MgCd7O8 (space group P3m1), Cl on O's site, site 1b at 1/3 2/3 0.89, in the growth that favours it most
functional: r²SCAN with HSE06 band edges
remark: further charges may be stable; Its formation energy is below zero at every Fermi level, so either the crystal takes up this defect in bulk, or a competing phase that would limit it isn't listed
defect formation energy ΔH$_{D}$,q (q = 0, E$_{F}$ = E$_{V}$): -0.39 eV

BaSr2O3 (space group P-3m1), interstitial Sr, in the growth that favours it most
functional: r²SCAN with HSE06 band edges
remark: further charges may be stable
defect formation energy ΔH$_{D}$,q (q = +2, E$_{F}$ = E$_{V}$): -2.41 eV
defect formation energy ΔH$_{D}$,q (q = +1, E$_{F}$ = E$_{V}$): 1.70 eV

Bi4Ti3O12 (space group Pc), Nb on Ti's site, site 2a at 0.83 0.25 0.49, in the growth that favours it most
functional: r²SCAN with HSE06 band edges
remark: further charges may be stable
defect formation energy ΔH$_{D}$,q (q = +1, E$_{F}$ = E$_{V}$): -2.25 eV

monoclinic GaTeF (space group Pm, monoclinic), interstitial H (H$_{\mathrm{i}}$), Δμ at the growth limit of lowest defect ΔH$_{f}$
functional: r²SCAN+rVV10 with HSE06 band edges
defect formation energy ΔH$_{D}$,q (q = +1, E$_{F}$ = E$_{V}$): -0.32 eV

8H-SiC (space group P63mc), interstitial Si, in the growth that favours it most
functional: r²SCAN with HSE06 band edges
defect formation energy ΔH$_{D}$,q (q = +4, E$_{F}$ = E$_{V}$): 2.27 eV
defect formation energy ΔH$_{D}$,q (q = +2, E$_{F}$ = E$_{V}$): 4.83 eV
defect formation energy ΔH$_{D}$,q (q = 0, E$_{F}$ = E$_{V}$): 9.68 eV

orthorhombic SrBa$_{3}$O$_{4}$ (space group Cmmm, orthorhombic), Cl atom occupying an O lattice site (Cl$_{\mathrm{O}}$), Wyck. 4h, x/a = 0.26, y/b = 0, z/c = 0.5, allowed chemical potentials that minimize the defect's E$_{f}$
functional: r²SCAN with HSE06 band edges
remark: further charges may be stable
defect formation energy ΔH$_{D}$,q (q = +1, E$_{F}$ = E$_{V}$): -2.23 eV
defect formation energy ΔH$_{D}$,q (q = 0, E$_{F}$ = E$_{V}$): 1.16 eV

rhombohedral Ba$_{2}$SeS (space group R$\bar{3}$m, rhombohedral), Cl atom occupying a S lattice site (Cl$_{\mathrm{S}}$), Δμ at the growth limit of lowest defect ΔH$_{f}$
functional: r²SCAN+rVV10 with HSE06 band edges
remark: further charges may be stable
defect formation energy ΔH$_{D}$,q (q = +1, E$_{F}$ = E$_{V}$): -2.77 eV
defect formation energy ΔH$_{D}$,q (q = 0, E$_{F}$ = E$_{V}$): 0.10 eV

orthorhombic barium hydroxide iodide (space group Pnma, orthorhombic), O vacancy (V$_{\mathrm{O}}$), Δμ at the growth limit of lowest defect ΔH$_{f}$
functional: r²SCAN+rVV10 with HSE06 band edges
defect formation energy ΔH$_{D}$,q (q = +1, E$_{F}$ = E$_{V}$): 0.52 eV

ilmenite-type zinc metastannate, interstitial Zn (Zn$_{\mathrm{i}}$), Δμ at the growth limit of lowest defect ΔH$_{f}$
functional: r²SCAN with HSE06 band edges
remark: further charges may be stable
defect formation energy ΔH$_{D}$,q (q = +1, E$_{F}$ = E$_{V}$): -1.03 eV

cubic Hf$_{3}$GeO$_{8}$ (space group P$\bar{4}$3m, cubic), antisite Hf on the Ge sublattice (Hf$_{\mathrm{Ge}}$), Δμ at the growth limit of lowest defect ΔH$_{f}$
functional: r²SCAN with HSE06 band edges
remark: further charges may be stable
defect formation energy ΔH$_{D}$,q (q = 0, E$_{F}$ = E$_{V}$): 0.77 eV

monoclinic HfCu$_{2}$Se$_{3}$ (space group C2/m, monoclinic), Gd atom occupying a Cu lattice site (Gd$_{\mathrm{Cu}}$), Wyckoff position 4i (0.29, 0, 0.56), at the chemical potential limit that most favours the defect
functional: r²SCAN with HSE06 band edges
defect formation energy ΔH$_{D}$,q (q = +2, E$_{F}$ = E$_{V}$): 0.71 eV
defect formation energy ΔH$_{D}$,q (q = +1, E$_{F}$ = E$_{V}$): 1.75 eV

orthorhombic BaSi$_{6}$ON$_{8}$ (space group Imm2, orthorhombic), S atom occupying a N lattice site (S$_{\mathrm{N}}$), 4c site (0.23, 0, 0.44), most favorable growth conditions for this defect
functional: r²SCAN with HSE06 band edges
defect formation energy ΔH$_{D}$,q (q = +1, E$_{F}$ = E$_{V}$): -0.73 eV

rhombohedral zinc hexafluorostannate (space group R$\bar{3}$, rhombohedral), Sb atom occupying a Sn lattice site (Sb$_{\mathrm{Sn}}$), Δμ at the growth limit of lowest defect ΔH$_{f}$
functional: r²SCAN with HSE06 band edges
remark: further charges may be stable
defect formation energy ΔH$_{D}$,q (q = 0, E$_{F}$ = E$_{V}$): 1.05 eV

rhombohedral lithium niobate (space group R3c, rhombohedral), interstitial Nb (Nb$_{\mathrm{i}}$), Δμ at the growth limit of lowest defect ΔH$_{f}$
functional: r²SCAN with HSE06 band edges
defect formation energy ΔH$_{D}$,q (q = +5, E$_{F}$ = E$_{V}$): -17.37 eV
defect formation energy ΔH$_{D}$,q (q = +4, E$_{F}$ = E$_{V}$): -13.45 eV
defect formation energy ΔH$_{D}$,q (q = +3, E$_{F}$ = E$_{V}$): -9.52 eV
defect formation energy ΔH$_{D}$,q (q = +1, E$_{F}$ = E$_{V}$): -0.86 eV
defect formation energy ΔH$_{D}$,q (q = 0, E$_{F}$ = E$_{V}$): 3.48 eV
defect formation energy ΔH$_{D}$,q (q = -1, E$_{F}$ = E$_{V}$): 7.83 eV

orthorhombic WZn$_{3}$N$_{4}$ (space group Pmn2$_{1}$, orthorhombic), interstitial N (N$_{\mathrm{i}}$), atomic chemical potentials pinned by the products of host decomposition
functional: r²SCAN with HSE06 band edges
remark: further charges may be stable
defect formation energy ΔH$_{D}$,q (q = +3, E$_{F}$ = E$_{V}$): 1.51 eV

HZO (space group P2$_{1}$, monoclinic), N atom occupying an O lattice site (N$_{\mathrm{O}}$), 2a site (0.43, 0.14, 0.37), most favorable growth conditions for the defect
functional: r²SCAN with HSE06 band edges
remark: further charges may be stable
defect formation energy ΔH$_{D}$,q (q = +2, E$_{F}$ = E$_{V}$): -1.12 eV
defect formation energy ΔH$_{D}$,q (q = +1, E$_{F}$ = E$_{V}$): 0.56 eV